r²SCAN predicts that Au1 C2 Ga1 V4 [P-6m2, No. 187] has an interband ε2 (0.5 eV) of 49, an interband ε2 (0.75 eV) of 50, an interband ε2 (1 eV) of 40, an interband ε2 (1.25 eV) of 32, an interband ε2 (1.5 eV) of 35 and an interband ε2 (2 eV) of 26.

r²SCAN gives Ge4 La3 Pd2 [C2/m, No. 12] a nearest neighbours (Pd–Ge) of 2.47 Å, a nearest neighbours (La–Ge) of 3.25 Å and a nearest neighbours (La–Pd) of 3.25 Å.

r²SCAN predicts that As1 O7 Y3 [Cmcm, No. 63] has a mean electron effective mass of 0.76 electron masses.

r²SCAN gives Au2 Mo1 Ni1 [P4mm, No. 99] a unscreened plasma energy of free electrons of 5.13 eV, a least unscreened plasma energy over polarisations of 4.29 eV, a lowest plasmon of 23.74 eV, a plasmonic quality −ε1/ε2 at 633 nm of 0.40, a sunlight absorbed by an opaque piece of 33 % and a daylight through a 10 nm film of 20 %.

r2SCAN+rVV10 predicts that Br1 Hg1 I3 K2 [Ama2, No. 40] has a mean Bader basin volume (K) of 22.7 Å³, a mean Bader basin volume (Hg) of 26.3 Å³, a mean Bader basin volume (I) of 51.9 Å³ and a mean Bader basin volume (Br) of 39.8 Å³.

r²SCAN predicts that Ir3 Nb2 Ru3 [Pmmm, No. 47] has an elastic constant (C44) of 234 GPa, an elastic constant (C55) of 236 GPa and an elastic constant (C66) of 231 GPa.

r²SCAN predicts that orthorhombic copper zinc silicon sulfide has a quadrupole coupling size (Zn) of 4.37 MHz, a highest NQR line (Zn) of 1.27 MHz, a field gradient Vzz (Si) of 0.31 ×10²¹ V/m² and a field gradient's asymmetry (Si) of 0.05.

r2SCAN+rVV10 predicts that Cd1 Cl4 Pb1 [C2/m, No. 12] has an electron mass (at 5° from c) of 0.53 m_e, an electron mass (along b) of 0.58 m_e and an electron mass (at 5° from the normal to the bc plane) of 1.4 m_e.

r²SCAN predicts that Ga3 N3 O1 Zn1 [P1, No. 1] has a bulk modulus of 180 GPa.

r²SCAN predicts that Ba2 O4 Th1 [Pbam, No. 55] has an electrons per atom (filled shells, O 2p) of 5.1 and a band centre from the valence band top (filled shells, O 2p) of -1.22 eV.

r²SCAN gives NaCaLaF6 [P3] an electron mass (along c) of 12 m_e.

r2SCAN+U predicts that In1 O8 V3 [P1, No. 1] has a mean Bader basin volume (In) of 11.9 Å³, a mean Bader basin volume (V) of 7.2 Å³ and a mean Bader basin volume (O) of 14.1 Å³.

r²SCAN gives Co1 Si4 [P3<sub>1</sub>21, No. 152] an absorption of a small sphere in water (400 to 700 nm) of 6.2 μm²/μm³ and an absorption of a small sphere in water (700 to 1350 nm) of 2.8 μm²/μm³.

r²SCAN gives Hf1 Se4 Zr2 [C2/m, No. 12] an interband ε2 (3 eV) of 6.7 and an interband ε2 (5 eV) of 7.5.

r²SCAN gives KAgIrF6 [P312] a field gradient Vzz (K) of 0.196 ×10²¹ V/m², a field gradient's asymmetry (K) of 0.00, a quadrupole coupling size (K) of 0.286 MHz, a highest NQR line (K) of 0.143 MHz, a field gradient Vzz (Ag) of 5.94 ×10²¹ V/m² and a field gradient's asymmetry (Ag) of 0.00.

r2SCAN + spin-orbit coupling gives Al3 Ir1 Ti2 [P6<sub>3</sub>/mmc, No. 194] a magnetic anisotropy constant of 2.39 MJ/m³, a magnetic anisotropy energy of 0.69 meV per magnetic atom, a magnetic anisotropy field of 21 T, a magnetic hardness parameter of 6.07, a bound on the energy product of 16 kJ/m³ and a spin magnetisation of 0.29 T.

HSE06 predicts that Ag1 O4 Te1 [Pca2<sub>1</sub>, No. 29] has a calculated band gap of 1.7 eV.

r²SCAN predicts that Sm2DyYN4 [P2/m] has a mean electron effective mass of 0.17 electron masses.

r²SCAN predicts that K8Na3Tl13 [R-3m] has an elastic constant (C11) of 28.2 GPa, an elastic constant (C12) of 9.9 GPa, an elastic constant (C13) of 9.9 GPa, an elastic constant (C33) of 33.0 GPa, an elastic constant (C44) of 11.0 GPa and an elastic constant (C14) of 1.8 GPa.

r²SCAN predicts that vanadium diarsenide [C2/m, No. 12] has a permittivity at 633 nm (ε1) of 22 and a permittivity at 633 nm (ε2) of 22.

r²SCAN gives Li6Mg3Tl [P21/m] a nearest neighbours (Li–Tl) of 2.81 Å, a nearest neighbours (Li–Li) of 2.90 Å and a nearest neighbours (Li–Mg) of 2.90 Å.

r²SCAN gives C1 Co2 Mg1 Ni1 [P4/mmm, No. 123] (remark: With all its spins parallel, the crystal lies 27 meV per spin above this order in r2SCAN, which is far more than in the model. So its spins don't follow the model, and none of these values can be relied on) a Curie Weiss temperature of 1040 K.

r2SCAN+rVV10 gives Np3 S8 Sn1 Tl2 [R3m, No. 160] a formation energy of -1.3 eV per atom.

HSE06 gives Al1 Hf1 Ir1 Zn1 [F-43m, No. 216] a calculated band gap of 0.4 eV.

r2SCAN+rVV10 predicts that Cs2Pd3Te4 [Fmmm] has a mean Bader basin volume (Cs) of 38.0 Å³, a mean Bader basin volume (Pd) of 22.5 Å³ and a mean Bader basin volume (Te) of 37.7 Å³.

r²SCAN predicts that Mg2 Y1 Zn1 [F-43m, No. 216] has an absorption of a small sphere in water (400 to 700 nm) of 13 μm²/μm³ and an absorption of a small sphere in water (700 to 1350 nm) of 5.7 μm²/μm³.

r2SCAN + spin-orbit coupling predicts that Br7 K1 [Cmcm, No. 63] has a valence spin splitting of 0.00 meV, a valence spin splitting coefficient α of 0.00 eV Å, a conduction spin splitting of 0.00 meV and a conduction spin splitting coefficient α of 0.00 eV Å.

r²SCAN gives Dy1 Ga2 Pd1 [Cmcm, No. 63] a permittivity at 633 nm (ε1) of -1.4 and a permittivity at 633 nm (ε2) of 18.

r²SCAN gives Al1 Cu2 Ga1 Se4 [I-4, No. 82] an electron mass (in the ab plane) of 0.14 m_e and an electron mass (along c) of 0.13 m_e.

r²SCAN gives Gd2 O6 Pu1 [P-3m1, No. 164] an effective density of valence states at 300 K of 7.6e+19 per cm³, a distance to the next valence band of its spin of 0.66 eV and a distance to the valence top of the other spin of 0.83 eV.

r²SCAN predicts that N6 Ta1 Y5 [C2/m, No. 12] has a unscreened plasma energy of free electrons of 4.71 eV, a least unscreened plasma energy over polarisations of 4.61 eV, a lowest plasmon of 1.97 eV, a width of clear window above plasmon of 0.68 eV, a plasmonic quality −ε1/ε2 at 633 nm of 0.07 and a sunlight absorbed by an opaque piece of 48 %.

r²SCAN gives Na2UTeO7 [Ama2] a hole mass (along c) of 3.6 m_e, a hole mass (along b) of 20 m_e and a hole mass (along a) of 40 m_e.